First-principles data

Lu₂ZnO₄ (C2/m, #12) was studied in r²SCAN, where its static relative permittivity equals 14.5.
Within r2SCAN and r2SCAN+rVV10, FeTa₂S₆ (Cm, #8) is found to have a static relative permittivity of 14.3.
SrSn₃S₄ (Pm, #6) was studied in r2SCAN and r2SCAN+rVV10, where its static relative permittivity equals 29.9.
RbLaF4 (Pnma) was studied in r²SCAN, where its static relative permittivity equals 8.2.
Within r²SCAN, HfAuIn (F4̄3m, #216) is found to have a static relative permittivity of 21.9.
In the lab, Sr2P2O7 (Pnma) shows a static permittivity of 7.1 (α, ceramic, at microwave frequency). alpha-Sr₂P₂O₇ was studied in r²SCAN, where its static relative permittivity equals 8.9.
NaLuCl₄ (Pbcn, #60) was studied in r2SCAN and r2SCAN+rVV10, where its static relative permittivity equals 6.0.
CrOBr (Pmmn, #59) was studied in r2SCAN+U+rVV10 and HSE06, where its static relative permittivity equals 7.1.